Task: estimate the GGA-PBEsol result for a neutral Fe antisite on the Rh site (Fe_Rh) in RhFeNi₂O₆ [R3, #146] (40-atom cell, from the pure elements) (remark: doubtful).
Answer: E_f -1.3 eV

Task: estimate the r2SCAN+rVV10 result for the La₂PtPd₂ (001) surface [Immm, #71] (4.0 Å film).
Answer: computed energy gap 0.0 eV

Q: What does rVV10 give for Sn substituting for In (site 4 of 8) in In4TeSe2S [Pm] (1 in 16) (remark: doubtful: the moment doesn't fit the electron count, so bands are partly filled on this k-mesh)?
A: The net spin magnetic moment per cell is 0.629 Bohr magnetons and the largest single-site spin moment (m_max) is 0.073 Bohr magnetons.

Q: What does MGGAC give for the InGaAlAs₃ (112̄0) surface [P3m1, #156] (8.2 Å film)?
A: The ionization potential is 5.8 eV.

Q: What does N12 give for potassium tantalate (KTaO₃) [R3̄, #148]?
A: The computed max. energy gap near EF is 4.639 eV and the computed energy of the lowest unoccupied state relative to the highest occupied state is 4.639 eV.
Experimentally, KTaO3 (Pm-3m) has a band gap of 3.6 eV (n-type).

Q: What does GGA-PBEsol give for substitutional Ni on the Rh site (Ni_Rh) (12-fold site) in LaSc₂Rh₉ [C2/m, #12] (1 in 27)?
A: The energy of substitution is -0.1 eV.

Task: estimate the HSEsol result for substitutional Cd on the Au site (Cd_Au) in Ni₂AuSn₄ [R3̄m, #166] (1 in 4).
Answer: electronic DOS in a window of about ±0.4 eV centered on the Fermi energy 0.297 states/eV per atom

Task: estimate the M06-2X result for substitutional Pb on the Tl site (Pb_Tl) in Fr₂TlRhF₆ [Fm3̄m, #225] (1 in 4) (remark: doubtful).
Answer: computed max. energy gap near EF 2.843 eV and computed energy of the lowest unoccupied state relative to the highest occupied state 2.843 eV